First-principles data

solid Os(C18H30)(cod) (C18H30 has SMILES CCc1c(CC)c(CC)c(CC)c(CC)c1CC), molecular crystal, space group P-1, 2 formula units per primitive cell, hypothetical packing copied from the Ru analogue | r2SCAN-D4//rev-vdW-DF2 (remark: the same calculation in rev-vdW-DF2 missed its lab check on differences between like compounds) | electronic energy change on sublimation (no vibrational terms): 131.4 kJ/mol | heat of sublimation at 298 K (approximated as static energy − 2RT): 126.4 kJ/mol | change in D4 dispersion energy on sublimation (static, gas minus crystal): 94.6 kJ/mol